Simulation summary

Task: estimate the r2SCAN result for Ti3VRe2O (Fd-3m).
Answer: net spin moment 0.00 μB per atom

Q: What does HSE06+D3 give for Cs$_{8}$PbSn$_{3}$Te$_{12}$ (No. 10)?
A: The net spin moment is 0.00 μB per atom.

Q: What does HSE06 give for aktashite (Cu$_{6}$Hg$_{3}$As$_{4}$S$_{12}$)?
A: The net spin moment is 0.00 μB per atom.

Task: estimate the PBEsol result for Ti30WMo6N39 (P-31m).
Answer: net spin moment 0.00 μB per atom

Task: estimate the r2SCAN result for Zn$_{7}$Sn(SH)$_{8}$Cl$_{8}$ (No. 1).
Answer: net spin moment 0.00 μB per atom

Task: estimate the r²SCAN+rVV10 result for PbTi2O6 (Pbcn).
Answer: net spin moment 0.00 μB per atom

Task: estimate the r²SCAN+rVV10 result for In$_{3}$Sb$_{2}$ (No. 164).
Answer: net spin moment 0.00 μB per atom

Task: estimate the r2SCAN result for Rb$_{3}$MnRh$_{2}$Hf$_{4}$O$_{14}$ (No. 2) (remark: the magnetic order is undecided).
Answer: net spin moment 0.17 μB per atom

Q: What does PBEsol give for KCu$_{5}$Si$_{3}$ (No. 63)?
A: The net spin moment is 0.00 μB per atom.

Q: What does r2SCAN give for V$_{4}$Mn$_{3}$Cu (No. 51) (remark: the magnetic order is undecided)?
A: The net spin moment is 0.00 μB per atom.

Q: What does r²SCAN+rVV10 give for CsNa2Th4Mg6P6N4F (I4/mmm)?
A: The net spin moment is 0.00 μB per atom.

Task: estimate the r2SCAN result for Cs3KNa8(BO3)4 (Pmm2).
Answer: net spin moment 0.00 μB per atom

Task: estimate the r2SCAN result for Na$_{2}$SrGeSb$_{2}$(PO$_{4}$)$_{6}$ (No. 12).
Answer: net spin moment 0.00 μB per atom

Task: estimate the PBEsol result for Al3Si11C10N4 (P-4m2).
Answer: net spin moment 0.00 μB per atom

Task: estimate the r2SCAN result for Rh2InSn2 (P-3m1).
Answer: net spin moment 0.00 μB per atom

Q: What does r2SCAN give for AcRu$_{2}$Ge$_{2}$ (No. 129)?
A: The net spin moment is 0.00 μB per atom.